Simulation summary

HfNb2CN2 (space group I4mm), (110) surface, 4.4 Å film by PBEsol => DOS near EF (about ±0.2 eV) 0.473 states/eV per atom
orthorhombic PtLu₂ (space group Pnma, #62), (010) slab, 9.2-Å-thick slab by vdW-DF-C09 => DOS near EF (about ±0.2 eV) 0.895 states/eV per atom
tetragonal RhRuHf₂ (space group P4/mmm, #123), (110) slab, 6.8-Å-thick slab by vdW-DF3-opt2 => DOS near EF (about ±0.2 eV) 0.589 states/eV per atom
Cu₂AuLa, (11-20)-cut slab, thickness: approx. 9 Å, indexing: ordered cell, substitution: Zn for outermost Au by EV93 (remark: doubtful) => DOS near EF (about ±0.2 eV) 0.779 states/eV per atom
MgRhPdZn (space group F-43m), (110) surface, 6.4 Å film by vdW-DF-C09 => DOS near EF (about ±0.2 eV) 0.394 states/eV per atom
orthorhombic NiRhNb (space group Amm2, #38), (100) slab, 13.5-Å-thick slab by LDA => DOS near EF (about ±0.2 eV) 0.717 states/eV per atom
MoVC2 (space group P-3m1), (10-10) surface, 9.9 Å film by r2SCAN+D3(BJ)-ATM => DOS near EF (about ±0.2 eV) 0.606 states/eV per atom
FeB-type zirconium monogermanide, (001) slab, 8.1-Å-thick slab by PBEsol => DOS near EF (about ±0.2 eV) 0.623 states/eV per atom
tetragonal Sn₂ZnY (space group P4/nmm, #129), (100) slab, 6.5-Å-thick slab by optB88-vdW => DOS near EF (about ±0.2 eV) 0.720 states/eV per atom
Ba2ZnAl2 (space group Immm), (010) surface, 13.7 Å film by LDA => DOS near EF (about ±0.2 eV) 0.841 states/eV per atom
TiSe (titanium monoselenide), (11-20)-cut slab, t ≈ 8 Å, outermost Se atoms replaced with Te by r²SCAN => DOS near EF (about ±0.2 eV) 0.796 states/eV per atom
hexagonal Hf₆Si₂P (space group P-62m, #189), (10-10) slab, 12.4-Å-thick slab by PBEsol => DOS near EF (about ±0.2 eV) 0.720 states/eV per atom
hexagonal SnAlTi₄C₂ (space group P-6m2, #187), (11-20) slab, 6.2-Å-thick slab by HSE12s => DOS near EF (about ±0.2 eV) 0.553 states/eV per atom
orthorhombic SnRh₂ (space group Pnma, #62), (110) slab, 10.0-Å-thick slab by PBEsol => DOS near EF (about ±0.2 eV) 0.909 states/eV per atom
trigonal Ni₃RhSe₈ (space group P-3m1, #164), isolated sheet, 2 ML by LDA => DOS near EF (about ±0.2 eV) 0.360 states/eV per atom
Ag₅Ba₃, (110)-cut slab, t ≈ 9 Å, outermost Ba atoms replaced with Ca by HSE06 => DOS near EF (about ±0.2 eV) 0.414 states/eV per atom
tetragonal Ni₄CoSi₁₀ (space group I4/m, #87), (100) slab, 8.5-Å-thick slab by HSE06 => DOS near EF (about ±0.2 eV) 0.203 states/eV per atom
NiTi₂, (101)-cut slab, ≈14-Å-thick layer, film plane {310} in the underlying cubic frame, outermost Ti exchanged for Nb by PBEsol => DOS near EF (about ±0.2 eV) 0.923 states/eV per atom
tetragonal NiNb₄P (space group P4/mcc, #124), (101) slab, 5.8-Å-thick slab by HISS => DOS near EF (about ±0.2 eV) 0.735 states/eV per atom
tetragonal PtRh₂V₃ (space group P4/mmm, #123), (110) slab, 5.7-Å-thick slab by HSE06 => DOS near EF (about ±0.2 eV) 0.751 states/eV per atom
NiCuAl3 (space group R3m), (11-20) surface, 5.5 Å film by PBEsol (remark: doubtful) => DOS near EF (about ±0.2 eV) 0.449 states/eV per atom
orthorhombic Ag₃Au₄La₂ (space group Fmmm, #69), (001) slab, 7.2-Å-thick slab by r²SCAN (remark: doubtful) => DOS near EF (about ±0.2 eV) 0.471 states/eV per atom
Au₃Pt, (110)-cut slab, ≈8-Å-thick layer, film plane {100} in the underlying cubic frame, outermost Au exchanged for Fe by PBEsol => DOS near EF (about ±0.2 eV) 1.091 states/eV per atom, DOS spin polarization near EF -72.88 %, largest on-site spin moment 3.123 μB
rhombohedral Ti₂HfC₂ (space group R-3m, #166) by PBEsol => DOS near EF (about ±0.2 eV) 0.536 states/eV per atom, Voigt–Reuss–Hill shear modulus 68.73 GPa, Hill Young's modulus EH 180.2 GPa, single-crystal elastic constant C11 396.8 GPa, single-crystal elastic constant C12 78.48 GPa, single-crystal elastic constant C13 56.21 GPa
monoclinic VNb₂Ta₃C₆ (space group C2/m, #12), (010) slab, 14.0-Å-thick slab by HSE06 => DOS near EF (about ±0.2 eV) 0.304 states/eV per atom
Mo2ReSSe5 (space group Cm), sheet, 1 layer by rVV10 (remark: doubtful: the average over energy may be far from the value at the Fermi level itself, and can even change the other way) => DOS near EF (about ±0.2 eV) 0.625 states/eV per atom
tetragonal ZnSc₄ (space group I4/mmm, #139) by r²SCAN => DOS near EF (about ±0.2 eV) 1.263 states/eV per atom
cubic InPdRhY (space group F-43m, #216), (110) slab, 7.0-Å-thick slab by HSE06 => DOS near EF (about ±0.2 eV) 0.543 states/eV per atom
tetragonal CuPt₂ (space group I4/mmm, #139), (001) slab, 16.7-Å-thick slab by HSE06 => DOS near EF (about ±0.2 eV) 0.756 states/eV per atom
tetragonal GaAu₂LaSi (space group P4/nmm, #129), (100) slab, 8.7-Å-thick slab by r²SCAN => DOS near EF (about ±0.2 eV) 0.544 states/eV per atom
orthorhombic Pd₅V (space group Cmmm, #65), (100) slab, 7.7-Å-thick slab by r²SCAN (remark: doubtful) => DOS near EF (about ±0.2 eV) 0.995 states/eV per atom
tetragonal AgZrHf (space group P4/mmm, #123) by vdW-DF-cx => DOS near EF (about ±0.2 eV) 0.524 states/eV per atom